Calculated properties

Within PBEsol at r2SCAN's lattice, the vacancy-fluorine pair (V(Ga)–F(N)) in GaN (charge 0, C1 but nearly Cs symmetry) is found to have a mean distance from F to 3 Ga neighbours (for the defect's F) of 2.089 Å.